First-principles data

ωB97X-D3(BJ) run on an intermediate of the gas-phase ligand exchange CoCl2 + SiH2Cl2 → CoHCl + SiHCl3, quartet, with both the old and the new bonds, off the path finished: Si–Cl distance (bond formed in the reaction) = 2.20 angstrom, Si-Cl MBO (bond formed on reaction) = 0.81
r2SCAN on r2SCAN+rVV10 geometries run on adsorbate-free Ru(0001), surface Ru atom (bonded to 9 Ru, and to W of the adsorbate; 0.1 Å below the adsorbate-free surface's top heavy atom) beside intact adsorbed W(NtBu)2(NMe2)2, adsorbed at a surface density of 0.63 × 10¹⁴ per cm² (remark: partly dissociated, with a bond stretched by over 18%; at best metastable, as a reacted form is lower) finished: ground-state QTAIM charge of Ru = -0.20 e, Bader charge of Ru with the core hole (hole charge included) = -0.49 e
rev-vdW-DF2 run on surface reaction SiH₂Cl₂* → SiH₂Cl* + Cl* over Si-terminated Mo₃Si(110) with a preadsorbed Cl density of 8.9 per nm², 1.35 nm² surface supercell (remark: not checked against measurements; it may split as it lands; the layer rearranges into a higher form than its reference, and a lower one may exist) finished: reaction energy relative to isolated adsorbed species, without coadsorbate interactions = 1.92 eV
PBEsol run on diffusion of rhenium atoms through the body-centred cubic tungsten lattice (remark: the same calculation in r2SCAN missed its lab check) finished: Arrhenius activation energy for diffusion, including any point-defect formation term = 4.94 eV
r2SCAN+rVV10 run on otherwise bare AlAs(110), reaction AsH2* → AsH* + H* (decomposition of an adsorbed fragment; the group's H moves to a surface As atom that is three or more bonds from its site) at two bonded surface atoms (Al-AsH2 and As-H), surface cell area 1.36 nm² finished: E_ZPE(TS) − E_ZPE(initial state) = -0.08 eV
ωB97M-V/SMD//B3LYP-D4 run on the second intermediate in the aqueous cleavage of the Si-O bond of Si(C(CH3)3)(OH)2-OSiH3 (a cluster model of a low-k film or a silane's monolayer) by HF, 3 further explicit waters, etchant at 1 mol/L, associative path; at this point: adduct finished: Wiberg bond index (WBI) for the Si-O bond to the departing group = 0.33, central Si atomic charge (IAO) = 1.80 e, q_IAO(leaving O) = -0.84 e, Si–F Wiberg index for the newly created bond = 0.51
PBEsol run on Ga-Lu co-doped wurtzite AlN with 4.17% Ga and 4.17% Lu on the cation sites, zero external stress, single Al₄₄Ga₂Lu₂N₄₈ SQS cell, concerted ferroelectric switching via layered hexagonal geometry (remark: not checked against measurements) finished: energy barrier for polarization reversal = 196.5 meV per formula unit, energy difference between the reversed and initial states at fixed dopant positions = 0.8 meV per formula unit, P_s along c (ΔP/2) = 130.9 μC/cm²
harmonic transition-state theory on optB88-vdW//rev-vdW-DF2 run on *SiICH₃ → *SiCH₃ + *I on the Si/Ti-terminated Ti₅Si₃(0001) facet (remark: the same calculation in rev-vdW-DF2 missed its lab check on barriers; the program warned about an electronic state; the saddle is mainly another motion than the bond's breaking) finished: log10(k_f/s⁻¹) at 200 °C = 5.4, log10(k_f/s⁻¹) at 300 °C = 6.7, log10(k_f/s⁻¹) at 400 °C = 7.6, log10 of the backward rate constant in site⁻¹ s⁻¹ at 300 °C and unit coverages = -2.4